First-principles data

Ag4Zn8Al (Pmm2)
functional: DFT (r2SCAN)
permittivity at 633 nm (ε1): -13
permittivity at 633 nm (ε2): 18

BaAg2SbTe4 (I222)
functional: r2SCAN+rVV10
permittivity at 633 nm (ε1): 8.0
permittivity at 633 nm (ε2): 9.5

tetragonal HfPt12Sn3 (P4/mmm)
functional: DFT (r2SCAN)
permittivity at 633 nm (ε1): 20
permittivity at 633 nm (ε2): 38

tetragonal TaCrPt2 (P4/mmm)
functional: DFT (r2SCAN)
permittivity at 633 nm (ε1): 11
permittivity at 633 nm (ε2): 28

Ni3Ir2Ga3 (Cmmm)
functional: DFT (r2SCAN)
permittivity at 633 nm (ε1): -6.6
permittivity at 633 nm (ε2): 24

monoclinic V6BC3 (P2_1/m)
functional: DFT (r2SCAN)
permittivity at 633 nm (ε1): 1.8
permittivity at 633 nm (ε2): 26

monoclinic BaMgIn11 (C2/m)
functional: DFT (r2SCAN)
permittivity at 633 nm (ε1): -31
permittivity at 633 nm (ε2): 25

monoclinic Na3Tl2NbSe6 (C2/m)
functional: r2SCAN+rVV10
permittivity at 633 nm (ε1): 4.0
permittivity at 633 nm (ε2): 5.6